r2SCAN+U and HSE06 run on spinel MnFe₂O₄ finished: highest polar longitudinal frequency = 618 cm-1
DFT (r2SCAN) run on o-Zr₃N₄, at T = 600 K finished: median speed (heat carriers along the best direction) = 2.3 km/s, median lifetime (heat carriers along the best direction) = 1.3 ps